Formula, Symmetry, Case, Theory, Energy relative to the unstrained cell [meV/atom], Shear stress [GPa]
ordered Sn0.5Ge0.5O2, Cmmm, +2.25% shear deformation between [010] and [001], DFT-PBEsol, 1.222, 1.550